DFT results

NiAuCu2In2 (P3m1, no. 156), (11-20) face, film thickness 6.6 Å by PBEsol -> mean density of states in a window of roughly ±0.2 eV centred on EF 0.401 states/eV per atom